Computed values

At the DFT (r2SCAN) level, a Si dangling bond (backed by three Si, a model of the Pb1 centre) with Sb in place of the Si near the interface of interface between SiO$_2$ and Si(001) (0.7 Å into the Si from interface 2) (remark: one site in one model; not checked against measurements) shows a passivation reaction energy (negative if exothermic) exchanging atoms with rhombohedral Sb and Si (Fermi level at mid-gap of Si) of -1.03 eV.
At the DFT (r2SCAN) level, substitutional Sb at a Si dangling-bond site back-bonded to three N atoms near the SiO$_2$/Si$_3$N$_4$ interface (2.0 Å into the amorphous Si3N4 from interface 1) (remark: one site in one model; not checked against measurements) shows a passivation reaction energy (negative if exothermic) exchanging atoms with rhombohedral Sb and Si (Fermi level at mid-gap of amorphous Si3N4) of 1.03 eV.